DFT results

With HSE06, we obtain for ordered PbSe₀.₅Te₀.₅ (space group C2/m) an atomic volume of 31.9 Å3/atom. With PBEsol, we obtain for Cu₂PSe₄ (space group I-42m) an E_form of -0.11 eV atom⁻¹. Calculations on CaZn2SiAs (space group I4mm) with HSE06 yield a softest optical mode frequency at q = 0 (negative if unstable) of 48.22 cm⁻¹. With HSE06, we obtain for L21 AlCo₂Cr (+1% biaxial strain in the (001) plane) an atomic volume of 11.6 Å3/atom. Calculations on AlIn₂N₄Sc (space group Cmmm) (at 4.5 GPa) with PBEsol (remark: without LO-TO splitting) yield a maximum zone-center phonon frequency (no LO-TO splitting) of 666 cm⁻¹. With MS-PBEl, we obtain for NbSi₂Ta₂ (space group P4/mbm) an E_form of -0.52 eV atom⁻¹. With HSEsol, we obtain for Br₆Cu₂Mo (space group R-3) (+2.4% biaxial strain in the (0001) plane, other dimensions held) a maximum site-projected spin moment of 1.732 μB. With r²SCAN, we obtain for CsMgRbSe₂ (space group I-4m2) an optical transition energy (median) of 5.167 eV. Calculations on Ir₂O₈TaV (space group Immm) with r2SCAN+rVV10 yield a DOS near EF (about ±0.4 eV) of 0.305 states/eV per atom, a spin polarization P close to the Fermi level of 26.30 % and a maximum site-projected spin moment of 1.073 μB. With MACE-MPA-0 (machine-learned potential), we obtain for CdGeO₃ (cadmium metagermanate) (space group R-3c) an E_form of -1.48 eV atom⁻¹. Calculations on BiGaO₂S (space group P4mm) with SCAN yield a calculated Eg of 1.67 eV. With HSE06, we obtain for LaAgPt2Zn2 (space group Cccm) an atomic volume of 18.7 Å3/atom. Calculations on AlCl₃ (aluminum chloride) (space group R-3c) with HSE06 yield a maximum zone-centre phonon frequency ω_max of the modelled cell of 365.6 cm⁻¹. With PET-OMat-S (machine-learned potential), we obtain for FePdPt₂ (space group P4/mmm) (remark: not the ground state) an E_form of -0.20 eV atom⁻¹. Calculations on NbPd (space group P4/nmm) with PBEsol yield an elastic constant C44 of 93.19 GPa, a ħω_p (directional average) of 5.163 eV, a ħω_p,ab of 5.559 eV, a Drude ħω_p (c-axis component) of 4.264 eV, a direction-averaged resistivity scaling figure of merit (ρ0λ) of 9.622 10⁻¹⁶ Ω m² and a basal-plane ρλ of 8.243 10⁻¹⁶ Ω m². With HSE06, we obtain for Al₂Ga₃Y (space group P-3m1) a DOS near EF (about ±0.2 eV) of 0.192 states/eV per atom. With PBEsol, we obtain for CdO₂Rb₂ (space group I4/mmm) a directionally averaged long-wavelength refractive index of 1.806. Calculations on BrI₇O₂W₂ (space group P1) with rVV10 yield a softest optical mode frequency at q = 0 (negative if unstable) of 45.78 cm⁻¹. With PBEsol, we obtain for TiNb5 (space group Cmmm) (at 10 GPa) an atomic volume of 16.4 Å3/atom. Calculations on In₂SSe₂ (space group Cc) with PET-OMAD-S+D3(BJ) (machine-learned potential) yield an E_form of -0.49 eV atom⁻¹. Calculations on hexagonal zinc telluride (space group P6₃mc) (+1.5% uniaxial strain along [11-20], other dimensions held) with r²SCAN yield an energy relative to the unstrained structure of 1.585 meV/atom and a uniaxial tensile stress (negative in compression) of 1.258 GPa. With r²SCAN, we obtain for Ag₃La₂Pt₄Zn (space group C222) (-1% biaxial strain in the (100) plane) (remark: without LO-TO splitting) a maximum zone-center phonon frequency (no LO-TO splitting) of 190 cm⁻¹. With HISS, we obtain for SrMgZnGa2 (space group I-4m2) (+1.5% biaxial strain in the (110) plane, other dimensions held) (remark: without LO-TO splitting) a maximum zone-center phonon frequency (no LO-TO splitting) of 231 cm⁻¹. Calculations on CdCuPd₂ (space group Fm-3m) (on the lattice of ZnPd2Cu) with HSE06 yield a DOS near EF (about ±0.2 eV) of 0.123 states/eV per atom.